Computed values

lanthanum scandate (LaScO3) (space group P-6m2, No. 187) was studied in PET-MAD-S 1.6 (machine-learned potential), where its lowest zone-centre optic mode frequency (negative when imaginary) equals 114.5 cm^-1, its isotropic average of the lattice thermal conductivity tensor at 300 K equals 11.33 W/m-K, its κ_lat ⊥ c at 300 K equals 9.638 W/m-K, its lattice thermal conductivity parallel to c (300 K) equals 14.70 W/m-K and its isotopically pure lattice thermal conductivity κ_pure at 300 K, averaged over x, y and z equals 11.33 W/m-K.
Within PET-MAD-S 1.6 (machine-learned potential), Hf3Mg3NiPd5 (space group Cmm2, No. 35) (at 4 GPa) is found to have a lowest zone-centre optic mode frequency (negative when imaginary) of 41.74 cm^-1.
Within PBEsol, Al5Ga (space group Cmmm, No. 65) is found to have a lowest zone-centre optic mode frequency (negative when imaginary) of 91.69 cm^-1.
SnPtMo2S8 (space group P-6m2) was studied in GFN1-xTB (tight binding) (remark: doubtful: it relaxed to a cell whose proportions differ from the given one's by over 8%), where its lowest zone-centre optic mode frequency (negative when imaginary) equals -138.4 cm^-1.
magnetite (Fe3O4) (space group Fd-3m) (at 20 GPa) was studied in r²SCAN, where its lowest zone-centre optic mode frequency (negative when imaginary) equals 127.1 cm^-1.
AgRbS (space group P4/nmm, No. 129) was studied in PBEsol, where its lowest zone-centre optic mode frequency (negative when imaginary) equals 56.29 cm^-1.
Within PBEsol, ordered Ba0.8Ca0.2Te (space group I4/mmm, No. 139) is found to have a lowest zone-centre optic mode frequency (negative when imaginary) of 25.19 cm^-1.
MoCu4Al3 (space group P4/mmm) (on the lattice of MoRu4Al3) was studied in SevenNet-0 (machine-learned potential), where its lowest zone-centre optic mode frequency (negative when imaginary) equals -82.72 cm^-1.
Within r²SCAN, AuCaLi (space group Imm2, No. 44) (on the lattice of CaAuAg) is found to have a lowest zone-centre optic mode frequency (negative when imaginary) of 47.25 cm^-1.
Within PET-OMAD-S (machine-learned potential), Hg4Se2Te5Zn3 (space group R3m, No. 160) is found to have a lowest zone-centre optic mode frequency (negative when imaginary) of 14.31 cm^-1.
titanium (Ti) (space group P6/mmm, No. 191) (+1.5% uniaxial strain along [0001], other dimensions held) was studied in GFN1-xTB (tight binding), where its lowest zone-centre optic mode frequency (negative when imaginary) equals -40.01 cm^-1.
Ba4Mg (space group I4/m, No. 87) was studied in PET-OMat-S (machine-learned potential), where its lowest zone-centre optic mode frequency (negative when imaginary) equals 39.82 cm^-1.
Al3Ru2 (space group I4/mmm, No. 139) (+2.25% shear strain between [100] and [001]) was studied in PET-MAD-S 1.6 (machine-learned potential), where its lowest zone-centre optic mode frequency (negative when imaginary) equals 148.6 cm^-1.
Within HSE06, C2Hf2Zr (space group R-3m, No. 166) is found to have a lowest zone-centre optic mode frequency (negative when imaginary) of 81.48 cm^-1.
Within r²SCAN, ordered Cs0.5K0.5AgTe (space group P-3m1, No. 164) is found to have a lowest zone-centre optic mode frequency (negative when imaginary) of 36.87 cm^-1.
MgSiS3 (space group R-3) was studied in rVV10, where its lowest zone-centre optic mode frequency (negative when imaginary) equals 144.2 cm^-1.
Within r²SCAN, C3Ge2Ti (space group P63mc, No. 186) is found to have a lowest zone-centre optic mode frequency (negative when imaginary) of 56.09 cm^-1, an isotropic average of the lattice thermal conductivity tensor at 300 K of 103.2 W/m-K, a κ_lat ⊥ c at 300 K of 128.5 W/m-K and an isotopically pure lattice thermal conductivity κ_pure at 300 K, averaged over x, y and z of 193.1 W/m-K.
Within HSE06, Pt6SbZn (space group Fm-3m, No. 225) is found to have a lowest zone-centre optic mode frequency (negative when imaginary) of -52.13 cm^-1.
Within PBEsol, Ta5MoN6 (space group Imm2) is found to have a lowest zone-centre optic mode frequency (negative when imaginary) of 110.0 cm^-1, an electron-phonon mass enhancement parameter λ of 0.294 and an average distance an electron travels between collisions at 300 K of 11.18 nm.
Within r²SCAN, CuIr2Y2 (space group Immm, No. 71) (-4.5% uniaxial strain along [010]) is found to have a lowest zone-centre optic mode frequency (negative when imaginary) of 83.21 cm^-1.
F8Li5Y (space group I-4m2, No. 119) was studied in r²SCAN, where its lowest zone-centre optic mode frequency (negative when imaginary) equals 57.90 cm^-1.
W2TiSi2C5 (space group P3m1) was studied in PET-MAD-S 1.6 (machine-learned potential), where its lowest zone-centre optic mode frequency (negative when imaginary) equals 59.45 cm^-1.
PdTeY2 (space group R-3m, No. 166) was studied in HSE06, where its lowest zone-centre optic mode frequency (negative when imaginary) equals 95.49 cm^-1.
GeSi3WZr (space group P4mm, No. 99) was studied in PBEsol, where its lowest zone-centre optic mode frequency (negative when imaginary) equals 151.1 cm^-1, its ρ_ph(300 K) in the ab plane equals 18.78 μΩ cm, its c-axis ρ_e-ph at 300 K equals 36.14 μΩ cm, its electron-phonon mass enhancement parameter λ equals 0.473 and its average distance an electron travels between collisions at 300 K equals 9.958 nm.
Within LDA+U, ordered Mg0.5Cd0.5O (space group R-3m, No. 166) is found to have a lowest zone-centre optic mode frequency (negative when imaginary) of 162.5 cm^-1, a one-third of the trace of the high-frequency dielectric tensor of 4.577, a static refractive index n(0) averaged over directions of 2.139 and a signed birefringence (n_ε − n_ω) of 0.047.
Within r²SCAN, O4PbSi (space group P2/c, No. 13) is found to have a lowest zone-centre optic mode frequency (negative when imaginary) of 100.8 cm^-1, an isotropic average of the lattice thermal conductivity tensor at 300 K of 11.26 W/m-K and an isotopically pure lattice thermal conductivity κ_pure at 300 K, averaged over x, y and z of 11.30 W/m-K.
AgAs2In3Se2 (space group P-4m2, No. 115) was studied in PET-OMAD-S (machine-learned potential), where its lowest zone-centre optic mode frequency (negative when imaginary) equals 37.13 cm^-1, its isotropic average of the lattice thermal conductivity tensor at 300 K equals 2.784 W/m-K, its κ_lat ⊥ c at 300 K equals 3.112 W/m-K, its lattice thermal conductivity parallel to c (300 K) equals 2.129 W/m-K and its isotopically pure lattice thermal conductivity κ_pure at 300 K, averaged over x, y and z equals 2.793 W/m-K.
Within MACE-MPA-0+D3(BJ) (machine-learned potential), bismuth tantalate (BiTaO4) (space group I41/a, No. 88) is found to have a lowest zone-centre optic mode frequency (negative when imaginary) of 54.02 cm^-1.
Within HSE06, Pd3Pt2 (space group I4/mmm, No. 139) is found to have a lowest zone-centre optic mode frequency (negative when imaginary) of 63.25 cm^-1.
Within SevenNet-0 (machine-learned potential), ordered PbS0.25Se0.5Te0.25 (space group R3m, No. 160) (at 4 GPa) is found to have a lowest zone-centre optic mode frequency (negative when imaginary) of 38.12 cm^-1.
Ba3La (space group Cmmm, No. 65) (on the lattice of Ba3Sr) was studied in HISS, where its lowest zone-centre optic mode frequency (negative when imaginary) equals 17.48 cm^-1.
Within PBEsol, Na3Sc2AlSb3H3 (space group R3) is found to have a lowest zone-centre optic mode frequency (negative when imaginary) of 33.93 cm^-1.